Simulation summary

[r2SCAN meta-GGA] ferroelectric LiNbO3 (R3c), Cu on Nb's site: minimum Cu–O interatomic distance in charge state +3 = 1.80 Å, Cu displacement from the ideal lattice site, charge state +3 = 0.62 Å, minimum Cu–O interatomic distance in charge state +2 = 1.87 Å, Cu displacement from the ideal lattice site, charge state +2 = 0.55 Å, minimum Cu–O interatomic distance in charge state -3 = 1.96 Å, Cu displacement from the ideal lattice site, charge state -3 = 0.08 Å
[DD-RSH-CAM] bixbyite dysprosium oxide, copper incorporated on the dysprosium sublattice, on the 8a site with 6 O neighbours at a mean 2.28 Å: minimum Cu–O interatomic distance in charge state +2 = 1.97 Å, Cu displacement from the ideal lattice site, charge state +2 = 0.18 Å, minimum Cu–O interatomic distance in charge state +1 = 2.05 Å, Cu displacement from the ideal lattice site, charge state +1 = 0.01 Å, minimum Cu–O interatomic distance in charge state 0 = 2.07 Å, Cu displacement from the ideal lattice site, charge state 0 = 0.00 Å